Computed values

α-cristobalite SiO$_2$(101) with 4.9 Q3 silanols (single Si-OH) per nm², reaction O-Hf(NEtMe)3* + H2O2 → O-Hf(NEtMe)2(OOH)* + HNEtMe (co-reactant's ligand exchange; following O-H* + Hf(NEtMe)4 → O-Hf(NEtMe)3* + HNEtMe; the grafted Hf is bonded to one O and one OH of the surface), lateral cell area of 1.63 nm² by r2SCAN+rVV10 -> length of the new Hf-O bond in the product 2.08 Å, length of the new H-O bond in the product 0.97 Å